Computed values

substitutional indium on an tantalum site in a-Ta50C25N25, sample mean, one value per site; r2SCAN (remark: a learned potential made the glass); Bader charge of In: 0.67 e; Bader volume of In: 16.0 Å³; magnetic moment of In: 0 μB; distance from In to its nearest atom: 2.24 Å
pristine bixbyite-type In2O3(111), surface In atom (bonded to 5 O, and to Cl of the adsorbate; 0.9 Å below the adsorbate-free surface's top heavy atom; one of 2 alike) beside reacted Cl2 (split into Cl (on O) and Cl (on In)), adsorbate coverage of 0.56 per nm²; r2SCAN on r2SCAN+rVV10 geometries (remark: other products may be lower); Bader charge of In (ground state): 1.91 e; Bader charge of In (with the core hole, counting its charge): 2.32 e
TiSi2 (space group Fddd), added In atom, having taken the site of one Si, which it pushed off; r2SCAN; Bader charge of In: -0.04 e; magnetic moment of In: 0 μB; relaxation volume: 28.2 Å³; shortest In-Si distance: 2.63 Å; shortest In-Ti distance: 2.70 Å
titanium monosilicide (space group #62), vacancy-mediated In diffusion, on the Si site, paired with a V_Si, axes b < c < a; r2SCAN; Bader charge of In (at the transition state): -0.76 e; magnetic moment of In (at the transition state): 0 μB; relaxation volume (at the transition state): 15.8 Å³; shortest In-Si distance (at the transition state): 2.52 Å; shortest In-Ti distance (at the transition state): 2.63 Å
additional indium atom in the amorphous HfO2 matrix, charge state +1, averaged over the lowest-energy site in each cell; r2SCAN (remark: a learned potential made the glass); Bader charge of In: 0.86 e; net spin moment: 0.0 μB
niobium(III) nitride (space group #187), diffusion of interstitial In; r2SCAN; Bader charge of In (in the lowest state): 0.67 e; magnetic moment of In (in the lowest state): 0 μB; relaxation volume (in the lowest state): 30.8 Å³; shortest In-N distance (in the lowest state): 2.12 Å; shortest In-Nb distance (in the lowest state): 2.31 Å
zinc-blende indium monophosphide (space group #216), Be_In-Sn_In associate, charge state 0; r2SCAN; Bader charge of In (mean over 2 atoms 5.4 Å from the defect's centre): 0.82 e; Bader charge of In (one atom 6.1 Å from the defect's centre): 0.82 e; Bader charge of In (one atom 6.3 Å from the defect's centre): 0.82 e
structurally distorted (100)-oriented cubic TaN with a bare surface, In atom (in Cl2In; bonded to 2 Cl, and to Ta of the surface) of reacted InCl3 (split into Cl2In (on Ta) and Cl (on Ta)), adsorbate coverage of 0.65 per nm²; r2SCAN on r2SCAN+rVV10 geometries (remark: the thin slab distorts; the surface is metastable, as it has a lower form; other products may be lower); Bader charge of In (ground state): 0.65 e; Bader charge of In (with the core hole, counting its charge): 0.69 e; adsorbate's gain of Bader electrons with the core hole (which overstates the charge transfer): 0.93
osmium (space group #194), vacancy-mediated In diffusion, substituting for Os, as a complex with a vacant Os site; r2SCAN; Bader charge of In (at the transition state): 0.76 e; magnetic moment of In (at the transition state): 0 μB; relaxation volume (at the transition state): 4.2 Å³; shortest In-Os distance (at the transition state): 2.70 Å